First-principles data

SnSSe, two-dimensional (2D) nanosheet by HSE06@PBE -> electron affinity 5.17 eV
BiSbSTe2 (R3m) by PET-MAD-S 1.6+D3(BJ) (machine-learned potential) -> shear modulus (Hill average) 17.41 GPa, Young's modulus (Hill average) 44.40 GPa, elastic constant C11 69.33 GPa, elastic constant C12 23.38 GPa, elastic constant C13 22.22 GPa, elastic constant C33 36.49 GPa